{"compound": "CdZnLi2Rb2Se4", "space_group": "#21", "method": "DFT-HSE06", "electron band mass [m_e]": 0.21}
{"compound": "CoAsO4", "space_group": "#30", "system": "neutral antisite cobalt on the arsenic sublattice, supercell of 48 atoms", "method": "DD-PBE0", "calculated energy of the lowest unoccupied state relative to the highest occupied state [eV]": 1.103, "M_tot per cell [Bohr magnetons]": 2, "highest spin magnetic moment among all atomic sites [Bohr magnetons]": 0.422}
{"compound": "AuPtCa2", "space_group": "#11", "system": "(1 0 0) surface plane, 10.8 Å thin film", "method": "optB88-vdW", "workfunction [eV]": 2.78}
{"compound": "PdSrAs", "space_group": "#63", "method": "r2SCAN+SOC", "remark": "doubtful", "DOS within ~0.4 eV of E_F [states/eV per atom]": 0.562}
{"compound": "Cu2Ba3O6", "space_group": "#139", "system": "(1 0 1) surface plane, 3.8 Å thin film", "method": "DFT-PBEsol", "surface formation energy [J/m²]": 0.74}
{"compound": "Pd2AgCu3", "space_group": "P4/mmm", "method": "r2SCAN+rVV10+SOC", "calculated band gap [eV]": 0.00}
{"compound": "Zn5Cd2S6Se", "space_group": "#160", "system": "neutral sulfur vacancy (site 1 of 6), 42-atom supercell, referenced to the pure elements", "method": "TM", "remark": "doubtful: it includes the strain energy of another functional's geometry", "formation energy [eV]": 3.76}
{"compound": "AlIn4As2Sb3", "space_group": "#44", "system": "(1 0 0) surface plane, 4.4 Å thin film", "method": "DFT-HSE06", "calculated band gap [eV]": 1.60}
{"compound": "In5Ga3P4As4", "space_group": "Cm", "method": "B3LYP", "calculated band gap [eV]": 1.28}
{"compound": "CuCo3", "space_group": "#166", "system": "(11-20) surface plane, 4.9 Å thin film", "method": "DFT-r2SCAN", "surface formation energy [J/m²]": 2.39}
{"compound": "Ir3Zn", "space_group": "I4/mmm", "system": "(100) surface, 3.8 Å film", "method": "DFT-PBEsol", "workfunction [eV]": 5.04}
{"compound": "NiIr2Fe", "space_group": "#119", "system": "(1 0 0) surface plane, 7.3 Å thin film", "method": "DFT-r2SCAN", "workfunction [eV]": 4.98}
{"compound": "Ge2Si3", "space_group": "#80", "system": "neutral interstitial lithium, supercell of 40 atoms", "method": "MGGAC", "calculated maximum gap around the Fermi energy [eV]": 1.169, "calculated energy of the lowest unoccupied state relative to the highest occupied state [eV]": 0.000}
{"compound": "Pt2RhSc", "space_group": "#123", "system": "tungsten incorporated on the scandium sublattice, substitution level 1/8", "method": "DFT-r2SCAN", "DOS within ~0.4 eV of E_F [states/eV per atom]": 0.688}
{"compound": "Al5CuIr4", "space_group": "#123", "method": "DFT-PBEsol", "DOS within ~0.4 eV of E_F [states/eV per atom]": 0.241}
{"compound": "RhFe7", "space_group": "#166", "method": "MGGAC", "DOS within ~0.4 eV of E_F [states/eV per atom]": 0.660, "DOS spin polarization near E_F [%]": -60.09, "highest spin magnetic moment among all atomic sites [Bohr magnetons]": 2.873}